{"formula": "gaseous AlMe2(PH3)", "case": "name: dimethyl(phosphine)aluminium", "xc": "ωB97M-V//ωB97X-D3(BJ)", "remark": "not checked against measurements", "adiabatic electron affinity for forming the anion as weakly bound fragments [eV]": 0.72, "anion VDE (anion is a weakly bound complex of fragments) [eV]": 1.29}
{"formula": "otherwise H-saturated Si(110) surface", "case": "band of the Ge-Si stretch of SiH2 bonded to Cl and Ge (one mode per cell) at the reacting site after the step SiH2Cl2(g) → SiH2Cl* + Cl* (at two bonded surface atoms (bare Ge and bare Ge)), 1.3 nm² surface cell", "xc": "DFT (PBEsol)", "remark": "not checked against measurements; the product may have lower forms; less sure, as it couples to atoms that were held; rough, from few k-points", "sum of the two in-plane components of the infrared intensity per cell [km/mol]": 1.8}
{"formula": "clean (100) facet of TiN", "case": "ordered monolayer of the sulfonic acid C18H38O3S (R-SO3H → RSO3* + ½ H2, R = octadecyl), 3.74 molecules/nm², 1 per cell", "xc": "rev-vdW-DF2", "remark": "this kind of calculation missed its lab check; such tilts were far too large", "θ_tilt of the chains (vs surface normal) [°]": 53}
{"formula": "free-standing h-BN monolayer with one hexagonal ring removed and its 6 rim atoms each terminated with one H, plus one Fe adatom", "case": "at the top of the penetration barrier", "xc": "r²SCAN+rVV10", "minimum Fe–B separation [Å]": 2.42, "deformation energy, E_def, of the 2D sheet [eV]": 1.27}
{"formula": "In–N bond cleavage in In(OH)F(H₂O)-NHIn(OH)₂(H₂O) (a cluster model of InN) by HF in aqueous solution", "case": "3 additional explicit water molecules, 1 M etchant, pathway in which the metal first binds the incoming group", "xc": "ωB97M-V/SMD//B3LYP-D4", "remark": "this method missed its lab check; includes the metal's uptake of water; the metal may hold too few waters; forms with a further bridge, which can be much lower, were left out", "ΔGRC relative to isolated reactants (T = 25 °C) [kJ mol⁻¹]": -63.9, "G(TS1) − G(separated reactants) for In–F formation at 25 °C [kJ mol⁻¹]": -42.9, "Gibbs free energy of the intermediate (bond intact, new non-water ligand on the metal) relative to the separated reactants at 25 °C [kJ mol⁻¹]": -74.9, "product-complex free energy at 25 °C, referenced to the free reactants [kJ mol⁻¹]": -79.5}
{"formula": "Ge-O bond breaking by F⁻(aq) in GeO₂ modeled as a Ge(OGeH₃)₂(OH)-OGeH₃ cluster", "case": "3 extra explicit H2O, [etchant] = 1 M, associative pathway", "xc": "r²SCAN-D4/SMD//B3LYP-D4", "remark": "this method missed its lab check; the change with temperature is unreliable", "log10 of the per-bond transition state theory rate in s⁻¹ at 80 °C in 1 M etchant": 1.8}
{"formula": "unsupported ML h-BN", "case": "one impact of a neutral 50 eV Ar atom, incident at 30° from the normal, on a line that passes 1.61 Å from B at the top and 0.39 Å from N at the top, slab at 0 K, at the moment of the greatest force on the projectile", "xc": "r²SCAN molecular dynamics", "remark": "one trajectory, not a mean", "instantaneous force on the projectile [eV/Å]": 36.8, "internuclear distance between the projectile and the closest N atom [Å]": 1.52, "projectile depth d below the host's uppermost atom (d < 0 above it) [Å]": -1.24, "projectile's kinetic energy [eV]": 27.98}
{"formula": "amorphous ternary oxide containing indium and zinc in a mole ratio of 1 to 2", "case": "O atom (bonded to 2 In and 2 Zn at 1.98 to 2.24 Å), defect-free quenched configuration #7", "xc": "HSE06 on r²SCAN geometries", "remark": "such values missed their lab check; a learned potential made the glass", "¹⁷O quadrupolar coupling constant C_Q [MHz]": -3.14}
{"formula": "a-InGaZnO (In:Ga:Zn = 1:4:1)", "case": "O atom (bonded to 1 In, 1 Ga and 1 Zn; 3.18 Å from the defect) at an O vacancy (charge 0; the missing O was bonded to 1 Ga and 2 Zn; nearest metals Zn at 1.5 Å, Ga at 1.7 Å, Zn at 1.9 Å, Ga at 3.2 Å and In at 3.6 Å)", "xc": "LAK on r²SCAN geometries", "remark": "such values missed their lab check; a learned potential made the glass; includes a lasting rearrangement of the glass", "¹⁷O quadrupolar coupling constant C_Q [MHz]": 3.68}
{"formula": "clean (101̄0)-oriented GaN surface", "case": "reaction AlCl3(g) → AlCl2* + Cl* (dissociative adsorption; AlCl2 goes to the N atom and Cl to the Ga atom) at two top atoms that face each other across a trough (bare Ga and bare N), 1.32 nm² supercell", "xc": "transition-state theory on r²SCAN+rVV10", "remark": "this method missed its lab check on barriers", "log10(k/s⁻¹) from the adsorbed state at 700 °C": 10.9, "log10(k/s⁻¹) from the adsorbed state at 900 °C": 11.1, "log10(k/s⁻¹) from the adsorbed state at 1100 °C": 11.3}
{"formula": "V_O near the interface of SiO₂ on Si₀.₅Ge₀.₅(001), Si₀.₅Ge₀.₅ lattice-matched in plane to Si", "case": "2.0 Å into the amorphous SiO2 from interface 1, total charge +1, reaction: among the atoms of Si-H-Si, a step that breaks Si-H and forms Si-Si and O-H", "xc": "HISS + transition-state theory with a kT/h prefactor", "remark": "one path at one site in one model; a more direct path may be much lower; the products have a lower arrangement; not checked against measurements", "log10 of the backward rate constant in s⁻¹, including ZPE correction, at 125 °C": -8.7, "log10 of the backward rate constant in s⁻¹, including ZPE correction, at 400 °C": 0.4}
{"formula": "clean Mo(110)", "case": "ordered monolayer of the phosphonic acid C11H26NO3P (R-PO(OH)2 → RPO3H* + ½ H2, R = 11-aminoundecyl), 4.77 molecules/nm², 1 per cell", "xc": "rev-vdW-DF2", "number of tail bonds in the gauche conformation [per cell]": 0, "mean number of surface anchoring bonds [per molecule]": 3, "mean molecule–substrate oxygen–molybdenum bond distance [Å]": 2.26}
{"formula": "4H-carborundum", "case": "S-O pair (S_C–Oᵢ), 4H polytype, charge +1, spin 1/2, on the quasi-cubic site of C, about C1 symmetry, nucleus: C with 3 Si at 1.80 to 1.90 Å, with the most spin", "xc": "PBEsol on HSE06 geometries", "remark": "this charge is never the stable one", "isotropic ¹³C hyperfine coupling constant [MHz]": 58.4, "anisotropic ¹³C HFC A_aniso (A∥ = A_iso + 2A_aniso) [MHz]": 51.6, "local spin population from Voronoi analysis [electrons]": 0.542}
{"formula": "Ge(100)-(2×1), with one I on each dimer atom", "case": "etch step F2(g) → F (on a further I) + F (on a further I), with none of the surface's bonds parted, and I-I formed (the first reaction of F2 near the Ge-Ge dimer bond of (*Ge)2(*GeI)GeI), 1.28 nm² cell", "xc": "r²SCAN+rVV10", "remark": "its k-points omit Γ, so the gap may be too wide", "energy of the highest occupied state of the initial slab, referenced to vacuum [eV]": -5.55, "E_LUMO (slab, before reaction, vs. vacuum) [eV]": -4.42}
{"formula": "the aqueous cleavage of the Ge-O bond of Ge(GeH3)3-OGeH3 (a cluster model of germanium's native oxide) by HCl", "case": "3 further explicit waters, etchant at 1 mol/L, its parts already together, an alternative to the lowest path found, direct path with no adduct", "xc": "LC-ωPBE-D3(BJ)/SMD//B3LYP-D4", "remark": "this method missed its lab check", "largest free energy barrier at 25 °C measured from the reactants or any preceding minimum [kJ mol⁻¹]": 25.8}
{"formula": "Y at an Ru site in a-Ru₅₀Zr₅₀", "case": "sample mean, one value per site", "xc": "PBEsol on r²SCAN geometries", "remark": "not checked against measurements; a learned potential made the glass; some hops differ from the host atom's; only 2 sites gave a value; sites were chosen for an easy hop of the host's atom", "energy gained on bringing a Ru vacancy from far away to a neighbouring site [eV]": -0.02}
{"formula": "amorphous In-Ga oxide (In:Ga = 1:5)", "case": "O atom (bonded to 3 Ga; to 1 In and 2 Ga without the defect; 3.96 Å from the defect) at an O vacancy (charge +2; the missing O was bonded to 3 Ga; nearest metals Ga at 2.1 Å, Ga at 2.4 Å, Ga at 3.0 Å, Ga at 3.1 Å and Ga at 3.6 Å)", "xc": "LAK on r²SCAN geometries", "remark": "such values missed their lab check; a learned potential made the glass; includes a lasting rearrangement of the glass", "¹⁷O quadrupolar coupling constant C_Q [MHz]": 2.36}
{"formula": "vacant O site near the interface of SiO₂ on 4H-SiC (0001) and (000-1)", "case": "5.6 Å into the amorphous SiO2 from interface 2, the C face, (000-1), of 4H-SiC against SiO2, total charge 0, reaction: Si-Si + H2 → Si-H + H-Si", "xc": "r²SCAN + harmonic transition-state theory", "remark": "one path at one site in one model; only H's modes are counted; no tunnelling; not checked against measurements", "kH/kD for the forward reaction at 125 °C": 1.5, "kH/kD for the forward reaction at 400 °C": 1.8, "ratio of reverse rate constants for H and D, kr(H)/kr(D), at 125 °C": 2.4, "ratio of reverse rate constants for H and D, kr(H)/kr(D), at 400 °C": 1.8}
{"formula": "cubic yttrium sesquioxide", "case": "substitutional Al on the Y site, charge +2, spin 1, on the Y site with 6 O at a mean 2.28 Å, about C2 symmetry, nucleus: O with 4 Y at 2.22 to 2.38 Å, 2.74 Å from the atom with the most spin, mean of 2 alike", "xc": "hybrid DFT (HSE06)", "remark": "the sign means little, as η is near 1", "eQV_zz/h at the ¹⁷O nucleus [MHz]": -1.12, "EFG asymmetry parameter η": 0.96}
{"formula": "Ga_As defect close to the pseudomorphic Al₀.₂₅Ga₀.₇₅As-on-GaAs(001) interface", "case": "0.9-Å depth into GaAs relative to interface 1, bonded to 4 Ga atoms", "xc": "hybrid DFT (HSE06)", "remark": "one site in one model", "net magnetic moment (spin only) in charge state 0 [μB]": 0.00, "Ga–Ga bond length, the shortest bond of the Ga atom, in charge state 0 [Å]": 2.383, "IAO charge of the Ga atom, charge state 0 [e]": -0.17}
{"formula": "the aqueous oxidation of the In-P bond of In(OH)2(H2O)-PH2 (a cluster model of InP) by Br2", "case": "3 further explicit waters, etchant at 1 mol/L, multistep oxidation", "xc": "ωB97M-V/SMD//B3LYP-D4", "remark": "this method missed its lab check; the change with temperature is unreliable; rough, as its top isn't a saddle; the metal has fewer neighbors than in many solids, so may react far more easily than its film; the metal may hold too few waters; ωB97M-V's barriers on metals are below measured ones", "largest free energy barrier at 80 °C measured from the reactants or any preceding minimum [kJ mol⁻¹]": 22.7, "log10 of the per-bond transition state theory rate in s⁻¹ at 80 °C in 1 M etchant": 9.5}
{"formula": "tetragonal rutile tin(IV) oxide", "case": "substitutional Mo on the Sn site, charge 0, spin 1, about C2h symmetry, nucleus: Mo with 6 O at 2.01 to 2.06 Å, part of the defect and with the most spin", "xc": "PBEsol on HSE06 geometries", "remark": "not checked against measurements; not a gapped ground state in this method", "eQV_zz/h for ⁹⁵Mo [MHz]": 6.97}
{"formula": "ordinary Si-Si bond with 2 additional hydrogen atoms close to the interface between SiO₂ and Si₀.₇₅Ge₀.₂₅(001) coherently strained to Si", "case": "1.6 Å deep in Si₀.₇₅Ge₀.₂₅, measured from interface 1", "xc": "TASK", "remark": "one site in one model; shallow levels aren't counted; includes a wider rearrangement of the stack; its depth differs with its charge", "stable charge from the valence band maximum to the conduction band minimum of Si₀.₇₅Ge₀.₂₅ [e]": 0.00}
{"formula": "gas-phase addition MoOCl4 + SiH3N(CH3)2 → Mo(N(CH3)2)(SiH3O)Cl4", "xc": "r²SCAN-D4//ωB97X-D3(BJ) (ωB97X-V for some structures)", "remark": "not checked against measurements", "ΔrH(298 K) [kJ mol⁻¹]": -56.3}
{"formula": "hydroxylated α-cristobalite SiO₂(101) (single silanols, 4.9 OH/nm²)", "case": "reaction O-SiH2Me* + H2O → O-SiHMe(OH)* + H2 (co-reactant's ligand exchange; following O-H* + SiH3Me → O-SiH2Me* + H2; the grafted Si is bonded to one O of the surface), cell area 1.63 nm²", "xc": "transition-state theory on HSE06-D3(BJ)//r²SCAN+rVV10", "remark": "r2SCAN+rVV10 missed its lab check on barriers", "log10 of the reaction rate per free site (s⁻¹) from the gas phase at 1 Torr and 100 °C": -8.7, "log10 of the reaction rate per free site (s⁻¹) from the gas phase at 1 Torr and 200 °C": -6.9, "log10 of the reaction rate per free site (s⁻¹) from the gas phase at 1 Torr and 300 °C": -5.8, "log10 of the reaction rate per free site (s⁻¹) from the gas phase at 1 Torr and 400 °C": -4.9, "log10(k/s⁻¹) from the adsorbed state at 100 °C": -6.3, "log10(k/s⁻¹) from the adsorbed state at 200 °C": -2.9}
{"formula": "reaction Ru(EtCp)(dmpd)* → Ru(CH3C(CH)CHC(CH2)CH3)(EtCp)* + H* on Ru(0001) precovered with 7.5 CO per nm²", "case": "1.59 nm² cell, dmpd: 2,4-dimethylpentadienyl", "xc": "harmonic transition-state theory on r²SCAN+rVV10//rev-vdW-DF2", "remark": "the same calculation in rev-vdW-DF2 missed its lab check on clean surfaces' barriers; may be too fast, as any rise to the separated fragments isn't counted", "base-10 logarithm of the forward reaction rate constant in s⁻¹ at 200 °C": 8.6, "base-10 logarithm of the forward reaction rate constant in s⁻¹ at 300 °C": 9.4, "base-10 logarithm of the forward reaction rate constant in s⁻¹ at 400 °C": 10.0}
{"formula": "N3≡Si• + NH₂ near the polar-face Si₃N₄/GaN interface", "case": "interface 2 between GaN (N face, (0001̄)) and amorphous Si₃N₄, 5.1 Å into the Si₃N₄", "xc": "DFT (r2SCAN)", "remark": "one site in one model; this method missed its lab check", "length of the N-H bond, charge 0 [Å]": 1.005, "harmonic N-H stretch frequency at charge 0 [cm-1]": 3624, "N-H stretching-mode wavenumber including anharmonicity, charge state 0 [cm-1]": 3478, "harmonic ν(N-D) at q = 0 [cm-1]": 2648, "anharmonic N-D stretch wavenumber at charge state 0 [cm-1]": 2570}
{"formula": "tungsten mononitride (WN)", "sg": "Pm3̄m", "case": "Mg impurity, Δμi ≤ 0 and vacancy E_f ≥ 0 as the only bounds on the rich limits, no limits from other compounds", "xc": "optB86b-vdW on r²SCAN geometries", "remark": "not checked against measurements; this route is in doubt", "activation energy for interstitial diffusion at equilibrium under W-rich conditions, referenced to the most stable site [eV]": 7.50, "activation energy for interstitial diffusion at equilibrium under N-rich conditions, referenced to the most stable site [eV]": 7.50}
{"formula": "InAl3P4", "sg": "P-43m", "case": "Cu on Al's site, an ordered alloy", "xc": "r²SCAN with HSE06 band edges + a polaron self-interaction correction", "remark": "less sure for a partly filled d or f shell; the host's gap may be too narrow; this method missed its lab check", "(2-/1-) double acceptor level above the valence band [eV]": 1.47, "(2-/1-) double acceptor level below the conduction band [eV]": 0.94}
{"formula": "bare (110) face of RuAl", "case": "surface Al atom (bonded to 6 Ru and 2 Al, and to C and Pt of the adsorbate; 0.2 Å above the adsorbate-free surface's top heavy atom) beside intact adsorbed Pt(MeCp)Me3, at a coverage of 1.00/nm²", "xc": "RPBE ΔSCF on r²SCAN+rVV10 geometries", "remark": "its lab check passed, but had no case like this; partly dissociated, with a bond stretched by over 18%; at best metastable, as a reacted form is lower", "Al 2p3/2 binding energy shift relative to the substrate peak [eV]": 0.83}
{"formula": "sapphire (aluminum(III) oxide)", "case": "substitutional Re on the Al site, charge -1, spin 1/2, about C1 symmetry, nucleus: Al with 6 O at 1.81 to 1.98 Å, 3.47 Å from the atom with the most spin", "xc": "hybrid DFT (HSE06)", "remark": "the isotropic part lacks core polarization", "²⁷Al principal hyperfine constant Aii (smallest in magnitude) [MHz]": 10.3, "principal ²⁷Al hyperfine coupling of second-largest magnitude [MHz]": 10.6, "principal ²⁷Al hyperfine coupling of largest magnitude [MHz]": 13.3}
{"formula": "the reaction RhCl3* + Si* → RhCl2* + SiCl* on Rh(111) precovered with 9.9 Si per nm²", "case": "1.01 nm² cell", "xc": "rev-vdW-DF2", "Rh-Cl bond length in the transition state (breaking bond) [Å]": 3.21, "Cl-Si bond length in the transition state (forming bond) [Å]": 2.53, "imaginary frequency of the transition state (magnitude, rigid slab) [cm-1]": 94, "net adsorbate charge at the transition state from Bader analysis [e]": -1.84, "zero-point energy correction to the forward activation energy [eV]": 0.00}